First-principles data

| crystal | symmetry | case | theory | remark | formation energy [eV] |
|---|---|---|---|---|---|
| Ge3Si13 | C2 | neutral Ge vacancy (site 2 of 2), 48-atom cell, Ge-rich | DFT-PBEsol | - | 3.3 |
| orthorhombic RhPtPdSn | Pmmm, No. 47 | neutral tin on the rhodium site (SnRh), 32-atom supercell, referenced to the pure elements | r2SCAN+SOC | doubtful: it includes the strain energy of another functional's geometry | 0.2 |
| monoclinic Rh₆CuAl₅ | C2/m, No. 12 | neutral rhodium on the aluminum site (RhAl) (site 1 of 3), 36-atom supercell, referenced to the pure elements | DFT-r2SCAN | - | 3.4 |
| Cu7Si | Fm-3m | neutral Cu vacancy (next to 10 Cu and 2 Si), 32-atom cell, Si-rich | PET-OMat-S (machine-learned potential) | - | 0.8 |
| trigonal Sn₄Ge₂STe₅ | P3m1, No. 156 | neutral missing tin atom (VSn) (site 1 of 4), 36-atom supercell, referenced to the pure elements | DFT-r2SCAN | - | 0.3 |
| monoclinic TaMo₄Si₃ | C2/c, No. 15 | neutral molybdenum on the silicon site (MoSi) (next to 8 Mo and 2 Si), 32-atom supercell, referenced to the pure elements | DFT-PBEsol | - | 2.9 |
| rhombohedral MnRuIrGa | R3m, No. 160 | neutral missing manganese atom (VMn), 32-atom supercell, referenced to the pure elements | DFT-r2SCAN | - | 2.9 |
| trigonal Sn₃GeSSe₇ | P3m1, No. 156 | neutral missing selenium atom (VSe) (site 3 of 7), 48-atom supercell, referenced to the pure elements | HSE06+D3(BJ) | doubtful: it includes the strain energy of another functional's geometry | 1.3 |
| tetragonal V₂Co₂Au | P4/mbm, No. 127 | neutral missing gold atom (Va_Au), 30-atom supercell, referenced to the pure elements | DFT-PBEsol | - | 2.3 |
| Ti4C2SbP | P-6m2 | neutral P vacancy, 32-atom cell, from the pure elements | AM05 | doubtful: it includes the strain energy of another functional's geometry | 2.8 |
| monoclinic Nb₂MoCrN₄ | C2/m, No. 12 | neutral interstitial nitrogen (Nᵢ), 32-atom supercell, referenced to the pure elements | DFT-r2SCAN | - | 2.6 |
| trigonal CsMnCrF₆ | P312, No. 149 | neutral lithium in an interstitial position (Liᵢ), 27-atom supercell, referenced to the pure elements | DFT-PBEsol | - | -1.0 |
| triclinic BiSb₅Se₆Te₃ | P1, No. 1 | neutral antimony on the tellurium site (SbTe) (next to 2 Bi and 4 Sb), 30-atom supercell, referenced to the pure elements | LAK | doubtful: it includes the strain energy of another functional's geometry | 0.8 |
| VAu6Ag | P4/mmm | neutral Au-on-V antisite, 32-atom cell, from the pure elements | DFT-PBEsol | - | -0.3 |
| Zr2AgAl2 | P4/mbm | neutral Ag-on-Zr antisite, 40-atom cell, from the pure elements | PET-MAD-S 1.6 (machine-learned potential) | - | 1.6 |
| tetragonal Y₂Pd₅Ag | I4/mmm, No. 139 | neutral yttrium on the palladium site (YPd) (next to 8 Pd and 4 Y), 32-atom supercell, referenced to the pure elements | r2SCAN+SOC | doubtful: it includes the strain energy of another functional's geometry | 1.6 |
| monoclinic ordered Sc₀.₇₅Al₀.₂₅N | P2/m, No. 10 | neutral missing nitrogen atom (VN) (site 6 of 6), 32-atom supercell, referenced to the pure elements | DFT-PBEsol | - | 3.9 |
| Mg4RhGa | I4/mcm | neutral Mg vacancy, 24-atom cell, from the pure elements | DFT-PBEsol | - | 1.2 |
| BiSb₂GaSe₆ | - | neutral missing antimony atom (VSb) (5-fold site) in a sheet, 20-atom supercell, referenced to the pure elements | GAM | doubtful: it includes the strain energy of another functional's geometry | 0.1 |
| α-BiSeO₃Cl | - | neutral interstitial oxygen (Oᵢ), 24-atom supercell, referenced to the pure elements | DFT-HSE06 | - | 0.8 |
| trigonal ZrRh₃Zn₂ | P3̄m1, No. 164 | neutral zinc on the zirconium site (ZnZr), 36-atom supercell, referenced to the pure elements | DFT-PBEsol | - | 1.4 |
| rhombohedral Sc₄Ir₂In | R3̄m, No. 166 | neutral missing indium atom (VIn), 49-atom supercell, referenced to the pure elements | r2SCAN+SOC | - | 1.4 |
| orthorhombic SnGe₁₁ | Pmm2, No. 25 | neutral missing germanium atom (VGe) (site 3 of 7), 24-site supercell, μ_Ge at the Ge-rich limit | DFT-r2SCAN | doubtful | 2.1 |
| cubic Ba₂UNiO₆ | Fm3̄m, No. 225 | neutral lithium in an interstitial position (Liᵢ), 40-atom supercell, referenced to the pure elements | DFT-r2SCAN | - | 0.2 |
| tetragonal ordered Rb₂S₀.₅Se₀.₅ | P4/mmm, No. 123 | neutral sulfur on the selenium site (SSe), 48-atom supercell, referenced to the pure elements | DFT-PBEsol | - | 0.0 |
| trigonal TiSn₃S₆Se₂ | P3m1, No. 156 | neutral missing sulfur atom (VS) (site 4 of 6), 36-atom supercell, referenced to the pure elements | rVV10 | - | 1.3 |
| monoclinic thallium tetrafluoroaluminate | C2/c, No. 15 | neutral missing fluorine atom (VF) (1-fold site), 24-atom supercell, referenced to the pure elements | DFT-PBEsol | - | 5.5 |
| triclinic BaB₂SiSe₆ | P1, No. 1 | neutral missing selenium atom (VSe) (site 4 of 6), 30-atom supercell, referenced to the pure elements | PET-OMat-S+D3(BJ) (machine-learned potential) | - | 2.2 |
| orthorhombic ordered PbSe₀.₅Te₀.₅ | Pmmn, No. 59 | neutral tellurium on the selenium site (TeSe), 32-atom supercell, referenced to the pure elements | DFT-HSE06 | doubtful: it includes the strain energy of another functional's geometry | 0.3 |
| tetragonal KInTe₂ | I4/mcm, No. 140 | neutral interstitial tellurium (Teᵢ), 32-atom supercell, referenced to the pure elements | DFT-PBEsol | - | 1.5 |
| Ge7S2SeTe4 | Cm | neutral S-on-Ge antisite (site 7 of 7), 42-atom cell, from the pure elements | DFT-HSE06 | doubtful: it includes the strain energy of another functional's geometry | 1.2 |
| tetragonal Sr₂Ag₃AlSn₄ | P4̄m2, No. 115 | neutral silver on the tin site (AgSn) (site 1 of 3), 30-atom supercell, referenced to the pure elements | r2SCAN+D3(BJ)-ATM | doubtful | 0.4 |